First-principles data

Within r²SCAN+rVV10, Ba2MgAu3Sb4 (barium magnesium gold antimonide) (P-4m2, No. 115) is found to have an interband ε2 (3 eV) of 16 and an interband ε2 (5 eV) of 6.8.

Within DFT-r2SCAN, Tb2Ni2Sn intermetallic (Immm, No. 71) is found to have a mean Bader basin volume (Tb) of 17.8 Å³, a mean Bader basin volume (Ni) of 18.4 Å³ and a mean Bader basin volume (Sn) of 26.8 Å³.

Within DFT-r2SCAN, Ba3Rh4Zn2 intermetallic (C2/m, No. 12) is found to have a bulk modulus of 58 GPa.

Within DFT-r2SCAN, NaFeVSe3 (sodium iron vanadium selenide) (P2_1/m, No. 11) is found to have a field gradient Vzz (V) of -4.84 ×10²¹ V/m², a field gradient's asymmetry (V) of 0.41, a quadrupole coupling size (V) of 6.08 MHz and a highest NQR line (V) of 1.28 MHz.

Within DFT-r2SCAN, thiospinel CoRh2S4 is found to have a volume of 16.9 Å³ per atom.

CoPO3F·3H2O (P-1, No. 2) was studied in r²SCAN+U+rVV10, where its gap slope with pressure equals 2.5 meV/GPa, its theoretical gap slope with log volume equals -0.11 eV, its theoretical least direct gap slope with log volume equals -0.17 eV, its log moment slope with log volume equals -0.01 and its hydrostatic bulk modulus equals 44.8 GPa.

Within DFT-r2SCAN, V4SiSe4S4 (F-43m, No. 216) is found to have an electron effective mass of 1.20 electron masses.

NbWSe4 (niobium tungsten selenide) (P-6m2, No. 187) was studied in DFT-HSE06, where its sizes of the largest moments within atomic spheres (Nb) equals 0.55 μB.

MnH10C8O12 (P-1) was studied in DFT-HSE06, where its sizes of the largest moments within atomic spheres (Mn) equals 4.28 μB.

Within DFT-r2SCAN, ScPd8Al2 (Immm) is found to have an interband ε2 (0.5 eV) of 59, an interband ε2 (0.75 eV) of 44, an interband ε2 (1 eV) of 36, an interband ε2 (1.25 eV) of 27, an interband ε2 (1.5 eV) of 25 and an interband ε2 (2 eV) of 20.

Within r²SCAN+U, Rb2HgPu3O12 (P-1) is found to have a nearest neighbours (Pu–O) of 1.77 Å, a nearest neighbours (Hg–O) of 2.01 Å and a nearest neighbours (Rb–O) of 2.87 Å.

Within r²SCAN shifted to the HSE06 gap, Cs2CaNb2O7 (cesium calcium niobium oxide) (I4/mmm, No. 139) is found to have a refractive index at 589 nm (across c) of 2.09 and a refractive index at 589 nm (along c) of 2.15.